{"formula": "α-cristobalite SiO2(101) slab bearing 4.9 single silanols (≡Si-OH) per square nanometer of surface", "case": "band of the Si-O stretch of OH bonded to Si (mixed with the motion of the slab's own bonds; 3 modes per cell) at the reacting site after the step Ga-O-H* + HfCl4 → Ga-O-HfCl3* + HCl (earlier: GaMe3 binds at O-H and loses Me as CH4, then H2O replaces the grafted group's Me with OH, releasing CH4 (twice)), cell area 1.6 nm²", "xc": "r2SCAN+rVV10", "remark": "the product may have lower forms", "mean length of the stretching bonds [Å]": 1.623, "Cartesian force constant between the bond's two atoms (along the bond) [eV/Å²]": 27.5, "share of the named motion in the band [%]": 67}